{"formula": "ordered Na0.5Li0.5HgI3", "sg": "Cm, No. 8", "xc": "DFT-r2SCAN", "average bond length from Na to its 6 closest atoms [Å]": 3.180, "average bond length from Li to its 6 closest atoms [Å]": 3.058}
{"formula": "NaHgI3", "sg": "C2/m", "xc": "DFT-r2SCAN", "average bond length from Na to its 6 closest atoms [Å]": 3.213}
{"formula": "ordered Na0.5Li1.5ZrSe3", "sg": "C2, No. 5", "xc": "DFT-r2SCAN", "average bond length from Na to its 6 closest atoms [Å]": 2.881, "average bond length from Li to its 6 closest atoms [Å]": 2.821}
{"formula": "Na2ZrSe3", "sg": "C2/m, No. 12", "xc": "DFT-r2SCAN", "average bond length from Na to its 6 closest atoms [Å]": 2.982}
{"formula": "Na2LaScTe4", "sg": "P2/m, No. 10", "xc": "DFT-r2SCAN", "average bond length from Na to its 6 closest atoms [Å]": 3.265}